amorphous SiO₂ film surface with an areal OH density of 4.1/nm², reaction O-H* + Ru(acac)2(CO)2 → O-Ru(acac)(CO)2* + Hacac (Ru(acac)2(CO)2 = bis(acetylacetonato)dicarbonylruthenium) at a full inhibitor layer of (dimethylamino)trimethylsilane (bound by SiMe3(NMe2) + H* → SiC3H9* + C2H7N; 2.8 per nm²), less one molecule per cell,, 1.45 nm² periodic slab, gas held at 10 Pa by transition-state theory on rev-vdW-DF2//r2SCAN+rVV10 (remark: not checked against measurements; crowded by its periodic images; from a constrained structure, not a true saddle; one patch of a glass that a learned potential made; the slab has a lower form; the top may be a constrained point on the way into the layer; with estimated vibrations) => log10 of net reaction events per site per second at 150 °C, disregarding competing reactions -16.5, log10 of net reaction events per site per second at 250 °C, disregarding competing reactions -14.1, log10 of net reaction events per site per second at 350 °C, disregarding competing reactions -12.4
clean Si(111)-2×2 with adatoms, band of the antisymmetric deformation of GeH3 bonded to Si (2 modes per cell) at the reacting site after the step GeH4(g) → GeH3* + H* (at an adatom and the nearest rest atom (bare Si and bare Si)), 1.5 nm² cell by r2SCAN+rVV10 (remark: the product may have lower forms) => intensity-weighted centroid of the harmonic frequencies 876 cm-1, harmonic wavenumber after deuteration (H → D) 623 cm-1
the reaction Al(CH3)3I* + TiI3* → Al(CH3)2I* + Ti(CH3)I3* on Al-terminated Al3Ti(110) by harmonic transition-state theory on rev-vdW-DF2 (remark: this method missed its lab check on barriers; an adsorbate has partly split; only an estimate, as no saddle converged) => 300 °C reverse rate constant per site at unit coverages, log10(k/s⁻¹) 5.5
rearranged form of bare monoclinic HfO2(001), after replacing 11.4 O per nm² by S, reaction O(surface) + H2S(g) → S(surface) + H2O(g), surface unit cell of 1.05 nm² by HSE06//r2SCAN+rVV10 (remark: not checked against measurements; a rebuilt layer, which a real surface needn't reach) => ΔEr averaged over coverage from 0 to this value 0.35 eV, mean energy of reaction for raising the coverage from 8.5 per nm² to this value 0.70 eV
decomposition of SiICH₃* to CH₃* + SiI* on the Si-terminated (101̄1) facet of hexagonal-phase MoSi₂ by r2SCAN+rVV10//rev-vdW-DF2 (remark: the same calculation in rev-vdW-DF2 missed its lab check) => forward activation barrier from the adsorbed reactant 1.28 eV
clean Si0.75Ge0.25(001)-2×1, strained to the lattice of Si (−1.0%), reaction SiH4(g) → SiH3* + H* (dissociative adsorption) at the two atoms of one dimer (bare Si and bare Si), 2.36 nm² cell by r2SCAN+rVV10 (remark: one random arrangement of the alloy) => Si-Si bond length of the newly formed bond in the product 2.34 Å, d(H-Si) of the new bond, product 1.49 Å
breithauptite (NiSb) (P63/mmc) by PBEsol + Boltzmann transport (remark: the same calculation in r2SCAN missed its lab check) => ρph along the a axis at 295 K 7.91 μΩ cm, phonon-limited electrical resistivity along c at 295 K 10.3 μΩ cm, direction-averaged phonon-limited resistivity at 295 K 8.58 μΩ cm
ZrNiP₂ (zirconium nickel phosphide) (P4/nmm), r2SCAN lattice parameters and atomic positions by r2SCAN with spin–orbit coupling + Boltzmann transport with a constant mean free path (remark: the same calculation in r2SCAN missed its lab check; so anisotropic that a polycrystal's value can lie far from the mean) => effective carrier density derived from the magnitude of the averaged Hall coefficient at 295 K 2.40 ×10²² cm⁻³, μH(295 K) per nm of mean free path 1.29 cm²/Vs